First-principles data

| crystal | space group | system | method | remark | result |
|---|---|---|---|---|---|
| MgRh3In2 | P-3m1 | (10-10) surface, 11.6 Å film | r2SCAN | - | surface energy per unit area 1.91 J/m2 |
| merenskyite (palladium ditelluride) | - | S substituting for Te, 1 in 36 | LDA | doubtful: it includes the strain energy of another functional's geometry | substitution energy E_sub 0.23 eV |
| MgSc2Au | P4/mmm | neutral missing Sc atom, 32-atom cell | HSE06 | - | density of states within about 0.4 eV of the Fermi energy 0.481 states/eV per atom |
| CsNa2Bi (10-11) | P-3m1 | 8.9 Å film | TASK | - | calculated lowest direct bandgap 1.313 eV |
| Mg3Cd2ZnSe6 | P3m1 | neutral missing Mg atom (site 1 of 3), 48-atom cell | r2SCAN+D3(BJ)-ATM | doubtful: the moment doesn't fit the electron count, so bands are partly filled on this k-mesh | M_tot per cell 1.777 Bohr magnetons; highest spin moment of any atom 0.322 Bohr magnetons |
| Cr4AlB6 MAB phase | - | In substituting for Al, 1 in 4 | PET-MAD-S 1.6 (machine-learned potential) | - | substitution energy E_sub 2.24 eV |
| Sc3CAs (100) | Cmcm | 5.3 Å film | r2SCAN+SOC | - | vacuum work function 3.06 eV |
| RuSe2 | Pa-3 | (001) surface, 9.0 Å film | PBEsol | - | VBM depth below vacuum 4.97 eV |